According to DFT-r2SCAN, Lu2Si2O7 (P43212) has a density of 6.70 g/cm³, an energy above competing phases of 9 meV/atom and a cohesive energy of 6.92 eV/atom. In the lab, Lu2Si2O7 (thortveitite type, monoclinic, C2/m) shows a density of 6.23 g/cm³.

At the DFT-r2SCAN level, tetragonal Mo4TaW4 (#139) shows a density of 15.01 g/cm³, an energy above competing phases of 3 meV/atom, a cohesive energy of 7.00 eV/atom and a states at Fermi level of 0.40 per eV per atom.

According to r2SCAN+rVV10, monoclinic AlNaTe3 (#14) has a density of 4.27 g/cm³, an energy above competing phases of 67 meV/atom and a cohesive energy of 3.07 eV/atom.

At the DFT-r2SCAN level, triclinic O48Sc7W12Zr (#1) shows a density of 4.45 g/cm³, an energy above competing phases of 25 meV/atom, a cohesive energy of 6.68 eV/atom and a states at Fermi level of 0.22 per eV per atom.

According to DFT-r2SCAN, orthorhombic As4BaMn4Na (#65) has a density of 5.06 g/cm³, an energy above competing phases of 31 meV/atom, a cohesive energy of 3.51 eV/atom and a states at Fermi level of 0.41 per eV per atom.

At the DFT-r2SCAN level, Cr3Ni12Zn (P4/mmm) shows a density of 8.76 g/cm³, an energy above competing phases of 15 meV/atom, a cohesive energy of 4.25 eV/atom and a states at Fermi level of 0.94 per eV per atom.

At the DFT-r2SCAN level, monoclinic GaGe2Li5O8 (#7) shows a density of 3.73 g/cm³, an energy above competing phases of 12 meV/atom and a cohesive energy of 4.72 eV/atom.

According to DFT-r2SCAN, orthorhombic In3N2Zr7 (#65) has a density of 7.33 g/cm³, an energy above competing phases of 72 meV/atom, a cohesive energy of 5.60 eV/atom and a states at Fermi level of 0.52 per eV per atom.

At the DFT-r2SCAN level, monoclinic GeIrY2 (#11) shows a density of 8.20 g/cm³, an energy above competing phases of 22 meV/atom, a cohesive energy of 5.75 eV/atom and a states at Fermi level of 0.70 per eV per atom.

According to DFT-r2SCAN, RbLaW2O8 (C2/m) has a density of 6.77 g/cm³, an energy above competing phases of -25 meV/atom and a cohesive energy of 6.38 eV/atom.

At the DFT-r2SCAN level, normal spinel Ga2MgO4 shows a density of 5.22 g/cm³, an energy above competing phases of 20 meV/atom and a cohesive energy of 5.05 eV/atom. In the lab, Ga2MgO4 (Fd-3m) shows a density of 5.33 g/cm³ (inverse spinel).

According to r2SCAN+rVV10, 1T'-TaTe2 (C2/m) has a density of 9.04 g/cm³, an energy above competing phases of -41 meV/atom, a cohesive energy of 4.88 eV/atom and a states at Fermi level of 0.34 per eV per atom. As measured, TaTe2 (C2/m) has a density of 9.4 g/cm³ (monoclinic, 298 K).

At the DFT-r2SCAN level, orthorhombic BaC2Ca2F2O6 (#63) shows a density of 3.63 g/cm³, an energy above competing phases of -1 meV/atom and a cohesive energy of 5.94 eV/atom. In experiments on it, the density is 3.6 g/cm³ (podlesnoite, calculated from X-ray cell).

According to DFT-r2SCAN, orthorhombic FeMo16Ni31 (#42) (non-spin-polarized) has a density of 9.82 g/cm³, a cohesive energy of 5.00 eV/atom and a states at Fermi level of 0.702 per eV per atom.

According to r2SCAN+rVV10, MnSn2Br6 (C2/m) has a density of 4.83 g/cm³, an energy above competing phases of 12 meV/atom and a cohesive energy of 3.07 eV/atom.

According to DFT-r2SCAN, Bi2O2(SO4) (C2/c) has a density of 7.68 g/cm³, an energy above competing phases of -44 meV/atom and a cohesive energy of 4.21 eV/atom.